Calculated properties

ωB97M-V//ωB97X-D3(BJ) run on gas-phase dissociative ionization e⁻ + ReO2(OMe) → ReO(OMe) + O⁺ + 2 e⁻ (remark: not checked against measurements) finished: E_th (thermochemical, 0 K) = 20.54 eV
r²SCAN-D4//ωB97X-D3(BJ) run on gas-phase dissociative electron attachment e⁻ + HfEtCl3 → HfEtCl2 + Cl⁻ (remark: not checked against measurements) finished: E_th (thermochemical, 0 K) = 1.88 eV